{"formula": "SrSn₂Te₃", "sg": "P3̄m1", "xc": "rVV10+SOC", "hole eff. mass (directional harmonic avg.) [m_0]": 0.146, "G_VRH [GPa]": 22.43, "VRH Young's modulus [GPa]": 56.26, "stiffness matrix element C11 [GPa]": 65.69, "stiffness matrix element C12 [GPa]": 17.95}
{"formula": "C20H8Br2Mn2O8S2", "sg": "P-1", "xc": "r²SCAN", "remark": "doubtful", "hole eff. mass (directional harmonic avg.) [m_0]": 4.130}
{"formula": "AlGa₃O₆", "sg": "R3", "case": "+3% biaxial strain parallel to (0001)", "xc": "r²SCAN", "hole eff. mass (directional harmonic avg.) [m_0]": 1.675, "E_strain [meV atom⁻¹]": 25.74, "mean biaxial stress (tension positive) [GPa]": 14.28}
{"formula": "C₃H₅NTe₂", "sg": "P1̄", "case": "4 GPa", "xc": "r²SCAN", "hole eff. mass (directional harmonic avg.) [m_0]": 0.796}
{"formula": "Cd₂Zn₅S₇", "sg": "R3m", "xc": "r²SCAN", "hole eff. mass (directional harmonic avg.) [m_0]": 0.615}
{"formula": "Li₂SiSe₃", "sg": "Cmc2₁", "xc": "r²SCAN", "hole eff. mass (directional harmonic avg.) [m_0]": 1.119, "median of the optical transition energies [eV]": 6.519}
{"formula": "C14H4Te12", "sg": "P21", "xc": "r2SCAN+D4", "hole eff. mass (directional harmonic avg.) [m_0]": 0.868}
{"formula": "Mg₈SSe₇", "sg": "P3m1", "case": "-1.5% biaxial strain parallel to (0001)", "xc": "r²SCAN", "hole eff. mass (directional harmonic avg.) [m_0]": 0.814, "E_strain [meV atom⁻¹]": 3.300, "mean biaxial stress (tension positive) [GPa]": -1.367}
{"formula": "carbon dioxide", "sg": "R3̄c", "case": "1 GPa", "xc": "LMBJ", "remark": "doubtful", "hole eff. mass (directional harmonic avg.) [m_0]": 6.628}
{"formula": "CaLa₂PbO₆", "sg": "R3̄", "xc": "r²SCAN", "hole eff. mass (directional harmonic avg.) [m_0]": 1.255, "G_VRH [GPa]": 47.75, "VRH Young's modulus [GPa]": 121.2, "stiffness matrix element C11 [GPa]": 197.2, "stiffness matrix element C12 [GPa]": 89.26}
{"formula": "BaHfN2", "sg": "P4/nmm", "xc": "vdW-DF-cx", "remark": "doubtful", "hole eff. mass (directional harmonic avg.) [m_0]": 0.456}
{"formula": "wurtz-stannite Ag₂HgGeS₄", "sg": "Pmn2₁", "xc": "WC", "hole eff. mass (directional harmonic avg.) [m_0]": 0.229}